Simulation summary

1. hexagonal GaN, complex of indium on the gallium site and a gallium vacancy defect, net spin 2 μB at charge -1 and 1 μB at charge -2, in a metastable form at charge -2: DD-r2SCAN transition level above valence band (-1/-2) 2.16 eV, transition level below conduction band (-1/-2) 1.53 eV
2. monoclinic HfO2 (space group P21/c), Lu on Hf's site next to a vacancy of O, in its lowest form at each charge: r2SCAN meta-GGA (remark: its two charges lie on unlike sites or axes; not checked against measurements) transition level above valence band (+1/0) 3.11 eV, pressure coefficient of the transition level's height above the valence band (+1/0) -4 meV/GPa, pressure coefficient of the transition level's depth below the conduction band (+1/0) 9 meV/GPa